DFT results

Task: estimate the r2SCAN result for a Li$_{8}$CeO$_{6}$(0001) slab (No. 148).
Answer: surface energy 0.65 J/m²

Task: estimate the r2SCAN result for Te2O5 (P21).
Answer: lattice thermal conductivity in its best direction at 300 K by the Boltzmann equation in r2SCAN 9.14 W/(m K)

Task: estimate the HSE06 result for Ag2W2O7 (P-1).
Answer: calculated band gap 2.78 eV

Q: What does r2SCANh give for RaW3O10 (P21/c)?
A: The volume is 14.4 Å³ per atom.

Task: estimate the HSE06 result for Al2S3 (R-3c).
Answer: calculated least direct gap 3.72 eV, density 2.91 g/cm³ and energy above competing phases 37 meV/atom
Experimentally, it has a density of 2.36 g/cm³ (γ). Experimentally, Al2S3 (α, P61) has a band gap of 4.1 eV (300 K).

Q: What does HSE06 give for LaAsTe (Pnma)?
A: The calculated least direct gap is 0.47 eV.

Task: estimate the r2SCAN result for a PaV$_{3}$O$_{6}$(01-12) slab (No. 146) (remark: may be polar).
Answer: surface energy 1.32 J/m²

Task: estimate the r2SCAN result for a TiVFe$_{6}$(102) slab (No. 123).
Answer: surface energy 2.63 J/m²

Q: What does PBEsol give for Ti$_{2}$Si (No. 140)?
A: The formation energy is -0.73 eV per atom.

Task: estimate the r2SCAN+U result for Mn2V3O8 (P31c).
Answer: calculated band gap 0.71 eV

Task: estimate the r2SCAN result for ZrIn (P4/mmm).
Answer: phonon-limited resistivity at 300 K along the best direction in r2SCAN 11.90 μΩ cm, ratio of the highest to the lowest resistivity by direction in r2SCAN 2.53, phonon-limited resistivity at 77 K by Ziman's formula in r2SCAN 2.57 μΩ cm, rise of the phonon-limited resistivity with temperature at 300 K in r2SCAN 0.355 % per K, Drude lifetime of the electrons at 300 K in r2SCAN 12.9 fs and plasma energy in r2SCAN 5.05 eV

Q: What does HSE06 give for Ga$_{3}$AlSb$_{4}$ (No. 215)?
A: The volume is 29.0 Å³ per atom.

Q: What does r2SCAN+rVV10, from the optical spectrum give for Ag$_{7}$Sn (No. 187)?
A: The plasma energy of the free electrons is 6.11 eV.

Task: estimate the PBEsol result for a Sr$_{3}$Zn$_{4}$Al$_{2}$(001) slab (No. 12).
Answer: surface energy 0.55 J/m²

Q: What does r2SCAN with the coupling to phonons give for Hf$_{2}$Ge (No. 140)?
A: The Sommerfeld coefficient γ in r2SCAN is 3.92 mJ/(mol K²).

Q: What does r2SCAN give for a NaGd$_{4}$S$_{5}$(001) slab (No. 87)?
A: The work function is 2.20 eV.

Task: estimate the r2SCAN result for Dy2Hg3 (R-3m).
Answer: formation energy -0.48 eV per atom

Q: What does r2SCAN give for BaLaGa$_{3}$O$_{7}$ (No. 35)?
A: The lattice thermal conductivity in its best direction at 300 K by the Boltzmann equation in r2SCAN is 1.97 W/(m K).

Q: What does linear response in r2SCAN give for Cu7Ag (P4/mmm) (spin-orbit: if heavy)?
A: The electron-phonon coupling λ in r2SCAN, with any correction for spin-orbit coupling is 0.15.

Task: estimate the PBE0 result for LuInO$_{3}$ (No. 73).
Answer: net magnetic moment 0.00 μB per atom

Q: What does r2SCAN give for CaGd$_{2}$Te$_{4}$ (No. 122)?
A: The formation energy is -1.66 eV per atom.

Q: What does r2SCAN give for NaBa$_{3}$O$_{2}$ (No. 11)?
A: The formation energy is -1.83 eV per atom.

Q: What does derived from AMSET without the carriers' screening of phonons (r2SCAN's bands fitted to HSE06's, with spin-orbit coupling), and from the phonons' Boltzmann equation (r2SCAN+rVV10) give for Zn4(P2S6)3 (C2/m)?
A: The peak figure of merit with holes at 900 K for the lattice scaled from 300 K is 0.276.

Q: What does BSE on r2SCAN give for C2Cl4F2 (Pnma) (element: C)?
A: The depth of the C K edge's first peak under the conduction band by the Bethe-Salpeter equation is 4.4 eV and the linear dichroism of the C K edge is 18.70 Mb.